First-principles data

Q: What does r2SCAN+SOC give for tetragonal ScHf<sub>2</sub>Ir<sub>3</sub> (P4/mmm)?
A: The V/N is 17.1 Å³ per atom.